crystal	space group	case	theory	remark	result	lab value
SnRaSeS₂	Pnma, #62	-	HSE06+D3	-	calculated bandgap 1.05 eV	-
MnTiO3	R3c	(01-15) surface	r2SCAN+U	-	E_surf 1.26 J/m²	-
TiZr₇N₈	Fm3̄m, #225	-	DFT-r2SCAN	-	theoretical density 7.04 g/cc; decomposition energy (negative if stable) 39 meV atom⁻¹; E_coh 7.08 eV/atom; N(EF) 0.33 per eV per atom	-
Al₅Ga₂P₅S₃	Pmc2₁, #26	-	r2SCANh	-	clamped-ion dielectric permittivity ε(∞) 6.29; lowest optical phonon frequency at Γ 61 cm^-1; maximum zone-center phonon frequency with LO-TO splitting 554 cm^-1	-
SnAl₄K₂Te₈	C2, #5	-	DFT-r2SCAN	-	E_f -0.71 eV/atom	-
MgLa₃H₄	P4/mmm, #123	-	DFT-r2SCAN	-	calculated bandgap 0.00 eV	-
Co2PdTe4	Fd-3m	-	DFT-r2SCAN	-	theoretical density 7.85 g/cc; decomposition energy (negative if stable) -3 meV atom⁻¹; E_coh 3.45 eV/atom; N(EF) 0.34 per eV per atom	-
AlTiCl6	P-31m	temperature: 300, grain: 20	r2SCAN+U+rVV10	-	Γ_4ph/Γ_total of heat-carrying phonons at 300 K (r2SCAN+U, BTE) 24.8 %; phonon mean free path at 50% cumulative lattice thermal conductivity at 300 K (BTE, r2SCAN+U) 23.9 nm	-
V₃BiLa₂O₁₂	C2/c, #15	temperature: 300	Boltzmann equation in the hybrid HSE06	-	Tr(κph)/3 at 300 K at the HSE06 level 1.5 W/(m·K); HSE06 Boltzmann-transport lattice thermal conductivity κl along the poorest-conducting direction at 300 K 1.23 W/(m·K); max-to-min anisotropy ratio of the phonon thermal conductivity at 300 K from HSE06 BTE calculations 1.53; mean phonon Γ/ω (HSE06, 300 K) 3.9 %	-
Sc₂SbN	P6₃/mmc, #194	-	DFT-r2SCAN	-	cell volume per atom 16.9 Å^3/atom	-
AsP₄	Cmc2₁, #36	-	HSEsol	-	calculated direct gap Eg^dir 2.16 eV; calculated energy gap including spin-orbit interaction 1.97 eV; theoretical density 2.82 g/cc; decomposition energy (negative if stable) 13 meV atom⁻¹	-
Bi₃SrBa₆F₈	P4mm, #99	-	r2SCAN+rVV10	-	modulus of elasticity in shear 20 GPa; modulus of elasticity 52 GPa	-
Cu2MoO4	C2/c	-	r2SCAN+U	-	theoretical density 5.47 g/cc; decomposition energy (negative if stable) 41 meV atom⁻¹	-
CaY2ReIrH12	R3m	(0001) surface	DFT-r2SCAN	may be polar	E_surf 1.03 J/m²	-
IrTa₉Sb₂	P4̄m2, #115	-	r2SCAN+rVV10	-	net magnetization 0.00 μB/atom	-
huntite (CaMg₃C₄O₁₂)	-	-	DFT-r2SCAN	-	E_f -2.26 eV/atom	formation enthalpy -4529.6 kJ/mol (huntite, 298.15 K)